{"compound": "ScHfWO6", "space_group": "P42nm", "method": "hybrid DFT (HSE06)", "calculated E_gap [eV]": 1.9}
{"compound": "Lu2O2Se", "space_group": "P-3m1", "method": "DFT (r2SCAN)", "electron band mass [m_0]": 0.46}
{"compound": "NaAg3F6", "space_group": "Amm2", "method": "hybrid DFT (HSE06)", "largest magnitude of the magnetisation integrated over one Ag-centred atomic sphere [μB]": 0.56, "largest magnitude of the magnetisation integrated over one F-centred atomic sphere [μB]": 0.17}
{"compound": "Mn3RhPd12", "space_group": "P4/mmm", "method": "DFT (r2SCAN)", "mean atoms-in-molecules (AIM) basin volume for Mn [Å^3]": 10.8, "mean atoms-in-molecules (AIM) basin volume for Rh [Å^3]": 14.8, "mean atoms-in-molecules (AIM) basin volume for Pd [Å^3]": 15.8}
{"compound": "C8H12CuN4O6V2", "space_group": "P21/c", "method": "r²SCAN+rVV10", "mean Bader charge on copper atoms [e]": 1.20, "mean Bader charge on vanadium atoms [e]": 2.24, "mean Bader charge on carbon atoms [e]": 0.54, "mean Bader charge on oxygen atoms [e]": -1.01, "mean Bader charge on nitrogen atoms [e]": -1.32, "mean Bader charge on hydrogen atoms [e]": 0.11}
{"compound": "Ni2RuRh5", "space_group": "I4/mmm", "method": "DFT (r2SCAN)", "ΔE_f [eV per atom]": 0.1}
{"compound": "Ta8Nb5", "space_group": "P-1", "method": "DFT (r2SCAN)", "shortest Nb–Nb bond length [Å]": 2.79, "minimum tantalum–niobium bond distance d_min [Å]": 2.82}
{"compound": "BaZnGa", "space_group": "Imm2", "method": "DFT (r2SCAN)", "calculated E_gap [eV]": 0.0}
{"compound": "NbMoCr4", "space_group": "F-43m", "method": "DFT (r2SCAN)", "DOS at E_F [per eV per atom]": 1.14}
{"compound": "TcBr3Cl", "space_group": "Cc", "method": "r²SCAN+rVV10", "minimum technetium–chlorine bond distance d_min [Å]": 2.26, "minimum technetium–bromine bond distance d_min [Å]": 2.40}
{"compound": "Zr3InN", "space_group": "R-3c", "method": "DFT (r2SCAN)", "ρλ product along the least favorable axis [×10⁻¹⁶ Ω m²]": 35.0}
{"compound": "HfTaNb3", "space_group": "Cmcm", "method": "DFT (r2SCAN)", "reflectivity (450 nm) [%]": 48, "reflectivity (550 nm) [%]": 44, "reflectivity (633 nm) [%]": 59, "reflectivity (650 nm) [%]": 64}